DFT results

C1 Se1 Ta2 (R-3m, No. 166) (metal: Al) was studied in r2SCAN, where its cathodic limit vs. Al equals 0.23 V and its gravimetric aluminum storage capacity in the initial reduction step equals 118 mAh/g. As1 Ge1 Ta1 (P4/nmm, No. 129) (metal: Al) was studied in r2SCAN, where its cathodic limit vs. Al equals 0.22 V and its gravimetric aluminum storage capacity in the initial reduction step equals 245 mAh/g.